Simulation summary

formula	case	theory	remark	difference of the Ag 3d binding energy from that of gaseous AgCl (the solid's counted from the valence band maximum of amorphous In3GaZn2O8, and the gas's from the vacuum level) [eV]
amorphous HfO₂/amorphous In₃GaZn₂O₈ heterostructure	added Ag atom (bonded to 3 O at 2.18 to 2.35 Å and 1 Zn at 2.59 Å; 0.5 Å into the amorphous In3GaZn2O8 from the interface) at interstitial Ag (charge +1; 0.5 Å into the amorphous In3GaZn2O8 from the interface) in a stack	PBEsol ΔSCF on HSE06 geometries	atoms' shifts narrowly missed their lab check; one small model of the interface; includes a wider rearrangement of the stack; atoms move off their sites	-9.28